tetragonal La2Pd3Ga4Ge in P-4m2, No. 115 was studied in DFT-r2SCAN, where its ε″ (interband, 0.5 eV) equals 86, its ε″ (interband, 0.75 eV) equals 56, its ε″ (interband, 1 eV) equals 30, its ε″ (interband, 1.25 eV) equals 27, its ε″ (interband, 1.5 eV) equals 23 and its ε″ (interband, 2 eV) equals 16.
BaCuPaS4 in P21/m was studied in DFT-r2SCAN, where its electron effective mass at 3° from the a axis equals 8.7 mₑ, its electron effective mass along b equals 21 mₑ and its electron m* at 3° relative to the a–b plane normal equals 30 mₑ.